Within harmonic transition-state theory on r2SCAN+rVV10//rev-vdW-DF2, SiCl₃CH₂CHCH₂(a) → SiCl₂CH₂CHCH₂(a) + Cl(a) on the Si-terminated (111) face of CoSi₂ (remark: the same calculation in rev-vdW-DF2 missed its lab check on barriers) is found to have a 200 °C forward rate constant, log10(k/s⁻¹) of 1.2, a 300 °C forward rate constant, log10(k/s⁻¹) of 3.2, a 400 °C forward rate constant, log10(k/s⁻¹) of 4.6, a base-10 logarithm of the per-site reverse rate constant in s⁻¹ at 300 °C and unit coverages of -7.5 and a log10 of the fraction of gas-phase collisions with the surface that lead to reaction at 300 °C of -8.7.
Within harmonic transition-state theory on RPBE//rev-vdW-DF2, cyclo[CCCH(O)CHCHCH]* → CHCHCHCCCHO* on Ir(211) is found to have a 200 °C forward rate constant, log10(k/s⁻¹) of 5.0, a 300 °C forward rate constant, log10(k/s⁻¹) of 6.5, a 400 °C forward rate constant, log10(k/s⁻¹) of 7.5 and a lg(k_rev/s⁻¹) at 300 °C of -0.3.
Within harmonic transition-state theory on optB88-vdW//rev-vdW-DF2, decomposition of adsorbed CCHCHCCHC to adsorbed CCHCHC and adsorbed CHC on Ru(0001) with 9.8 preadsorbed O atoms per nm² (in-plane cell area 1.02 nm²) (remark: the same calculation in rev-vdW-DF2 missed its lab check on clean surfaces' barriers; the layer rearranges into a higher form than its reference, and a lower one may exist; the barrier may be too low, as DFT didn't follow the whole path) is found to have a 200 °C forward rate constant, log10(k/s⁻¹) of -3.1, a 300 °C forward rate constant, log10(k/s⁻¹) of -0.2, a 400 °C forward rate constant, log10(k/s⁻¹) of 1.8 and a base-10 logarithm of the per-site reverse rate constant in s⁻¹ at 300 °C and unit coverages of 3.2.
splitting of chemisorbed CH₂CH into adsorbed CH₂C and a hydrogen adatom on Si-terminated MoSi₂(112) with the tetragonal structure was studied in harmonic transition-state theory on RPBE//rev-vdW-DF2 (remark: the surface itself rearranges), where its 200 °C forward rate constant, log10(k/s⁻¹) equals -0.6, its 300 °C forward rate constant, log10(k/s⁻¹) equals 1.5, its 400 °C forward rate constant, log10(k/s⁻¹) equals 3.1 and its base-10 logarithm of the per-site reverse rate constant in s⁻¹ at 300 °C and unit coverages equals 3.0.
Within harmonic transition-state theory on optB88-vdW//rev-vdW-DF2, the reaction RhCp(CO)2* + O* → Rh(CO)2* + cyclo[CH(O)CHCHCHCH]* on Rh(111) (remark: the same calculation in rev-vdW-DF2 missed its lab check on barriers; only an estimate, as no saddle converged) is found to have a log10 k_fwd (s⁻¹ per site, unit coverages) at 200 °C of -7.5, a log10 k_fwd (s⁻¹ per site, unit coverages) at 300 °C of -4.0, a log10 k_fwd (s⁻¹ per site, unit coverages) at 400 °C of -1.6 and a base-10 logarithm of the per-site reverse rate constant in s⁻¹ at 300 °C and unit coverages of -0.3.
the reaction Ti(CH3CH(CH3)O)3(NH2)* + H* → Ti(CH3CH(CH3)O)2(NH2)* + CH3CH(CH3)OH* on N/Ti-terminated TiN(100) was studied in harmonic transition-state theory on r2SCAN+rVV10//rev-vdW-DF2 (remark: the same calculation in rev-vdW-DF2 missed its lab check on barriers; the saddle is only one stage's, and another may be higher; DFT didn't follow the whole path), where its log10 k_fwd (s⁻¹ per site, unit coverages) at 200 °C equals -10.7, its log10 k_fwd (s⁻¹ per site, unit coverages) at 300 °C equals -6.4, its log10 k_fwd (s⁻¹ per site, unit coverages) at 400 °C equals -3.3 and its base-10 logarithm of the per-site reverse rate constant in s⁻¹ at 300 °C and unit coverages equals 9.5.
the bond scission of adsorbed CH₃CCHC(CH₂)O that gives CH₃CCHC(CH)O* and H* on molybdenum (321) was studied in harmonic transition-state theory on RPBE//rev-vdW-DF2, where its 200 °C forward rate constant, log10(k/s⁻¹) equals 2.6, its 300 °C forward rate constant, log10(k/s⁻¹) equals 4.4, its 400 °C forward rate constant, log10(k/s⁻¹) equals 5.7 and its base-10 logarithm of the per-site reverse rate constant in s⁻¹ at 300 °C and unit coverages equals 2.4.
Within harmonic transition-state theory on RPBE//rev-vdW-DF2, the reaction Al(C2H5)(EtCp)* → Al(EtCp)* + C2H5* on Al-terminated RuAl(100) is found to have a 200 °C forward rate constant, log10(k/s⁻¹) of 11.2, a 300 °C forward rate constant, log10(k/s⁻¹) of 11.7, a 400 °C forward rate constant, log10(k/s⁻¹) of 12.1 and a base-10 logarithm of the per-site reverse rate constant in s⁻¹ at 300 °C and unit coverages of 10.9.
the reaction SiBr2I* → SiBr2* + I* on Si-terminated TiSi(210) (axes b < c < a) was studied in harmonic transition-state theory on r2SCAN+rVV10//rev-vdW-DF2 (remark: the same calculation in rev-vdW-DF2 missed its lab check on barriers; no saddle, as the path falls straight to the products), where its 200 °C forward rate constant, log10(k/s⁻¹) equals 12.3, its 300 °C forward rate constant, log10(k/s⁻¹) equals 12.4, its 400 °C forward rate constant, log10(k/s⁻¹) equals 12.5 and its base-10 logarithm of the per-site reverse rate constant in s⁻¹ at 300 °C and unit coverages equals 11.2.
the reaction SiH2CH3* → CH3* + SiH2* on Si-terminated NiSi2(111) was studied in harmonic transition-state theory on rev-vdW-DF2 (remark: this method missed its lab check on barriers), where its 200 °C forward rate constant, log10(k/s⁻¹) equals -1.9, its 300 °C forward rate constant, log10(k/s⁻¹) equals 0.5, its 400 °C forward rate constant, log10(k/s⁻¹) equals 2.2 and its base-10 logarithm of the per-site reverse rate constant in s⁻¹ at 300 °C and unit coverages equals 0.4.
the reaction Al(acac)(CH3)2* → Al(acac)(CH3)* + CH3* on Al/Sc-terminated Al3Sc(111) (acac: acetylacetonate) was studied in harmonic transition-state theory on rev-vdW-DF2 (remark: this method missed its lab check on barriers), where its 200 °C forward rate constant, log10(k/s⁻¹) equals 4.2, its 300 °C forward rate constant, log10(k/s⁻¹) equals 5.9, its 400 °C forward rate constant, log10(k/s⁻¹) equals 7.1, its base-10 logarithm of the per-site reverse rate constant in s⁻¹ at 300 °C and unit coverages equals 5.2 and its log10 of the fraction of gas-phase collisions with the surface that lead to reaction at 300 °C equals -1.0.
Within harmonic transition-state theory on r2SCAN+rVV10//rev-vdW-DF2, the formation of Ni(TMEDA)Cl* and Al(CH₃)₃Cl* from Ni(TMEDA)Cl₂* and Al(CH₃)₃* over Al/Ni-terminated NiAl(110) (tmeda: tetramethylethylenediamine) (remark: the same calculation in rev-vdW-DF2 missed its lab check on barriers; close to its periodic image, so may depend on the cell's size; the path may rise further; only an estimate, as no saddle converged; further bonds break past the saddle) is found to have a log10 k_fwd (s⁻¹ per site, unit coverages) at 200 °C of 8.8, a log10 k_fwd (s⁻¹ per site, unit coverages) at 300 °C of 9.3, a log10 k_fwd (s⁻¹ per site, unit coverages) at 400 °C of 9.7 and a base-10 logarithm of the per-site reverse rate constant in s⁻¹ at 300 °C and unit coverages of 7.1.
Within harmonic transition-state theory on rev-vdW-DF2, the reaction BCl3* → BCl2* + Cl* on W(110) (remark: this method missed its lab check on barriers) is found to have a 200 °C forward rate constant, log10(k/s⁻¹) of 12.0, a 300 °C forward rate constant, log10(k/s⁻¹) of 12.2, a 400 °C forward rate constant, log10(k/s⁻¹) of 12.4, a base-10 logarithm of the per-site reverse rate constant in s⁻¹ at 300 °C and unit coverages of 4.0 and a log10 of the fraction of gas-phase collisions with the surface that lead to reaction at 300 °C of 0.0.
Within harmonic transition-state theory on RPBE//rev-vdW-DF2, the elementary step CCCC* → CCC* + C* on the Al-terminated (110) surface of γ-phase TiAl (remark: the surface itself rearranges) is found to have a 200 °C forward rate constant, log10(k/s⁻¹) of 2.9, a 300 °C forward rate constant, log10(k/s⁻¹) of 4.7, a 400 °C forward rate constant, log10(k/s⁻¹) of 6.0 and a base-10 logarithm of the per-site reverse rate constant in s⁻¹ at 300 °C and unit coverages of -0.9.
Within harmonic transition-state theory on rev-vdW-DF2, the reaction Ti(CH3CH(CH3)O)* + H* → Ti* + CH3CH(CH3)OH* on Si-terminated C49-TiSi2(021) (axes a < c < b) (remark: this method missed its lab check on barriers; only an estimate, as no saddle converged) is found to have a log10 k_fwd (s⁻¹ per site, unit coverages) at 200 °C of -11.6, a log10 k_fwd (s⁻¹ per site, unit coverages) at 300 °C of -7.3, a log10 k_fwd (s⁻¹ per site, unit coverages) at 400 °C of -4.3 and a base-10 logarithm of the per-site reverse rate constant in s⁻¹ at 300 °C and unit coverages of 10.3.
cyclo[C(CH₂CH₃)(O)CHCHCHCH]* → CH₃CH₂C(O)CHCHCHCH* on Co(0001) was studied in harmonic transition-state theory on optB88-vdW//rev-vdW-DF2 (remark: the same calculation in rev-vdW-DF2 missed its lab check on barriers), where its 200 °C forward rate constant, log10(k/s⁻¹) equals 8.7, its 300 °C forward rate constant, log10(k/s⁻¹) equals 9.5, its 400 °C forward rate constant, log10(k/s⁻¹) equals 10.0 and its lg(k_rev/s⁻¹) at 300 °C equals 6.8.
the reaction CHOH* → HCO* + H* on Si-terminated tetragonal WSi2(112) was studied in harmonic transition-state theory on rev-vdW-DF2 (remark: this method missed its lab check on barriers; the surface itself rearranges), where its 200 °C forward rate constant, log10(k/s⁻¹) equals 6.4, its 300 °C forward rate constant, log10(k/s⁻¹) equals 7.7 and its 400 °C forward rate constant, log10(k/s⁻¹) equals 8.6.
the reaction H2* + F* → HF* + H* on Si-terminated Mo3Si(110) was studied in harmonic transition-state theory on RPBE//rev-vdW-DF2, where its log10 k_fwd (s⁻¹ per site, unit coverages) at 200 °C equals -0.4, its log10 k_fwd (s⁻¹ per site, unit coverages) at 300 °C equals 1.8, its log10 k_fwd (s⁻¹ per site, unit coverages) at 400 °C equals 3.4 and its base-10 logarithm of the per-site reverse rate constant in s⁻¹ at 300 °C and unit coverages equals 11.8.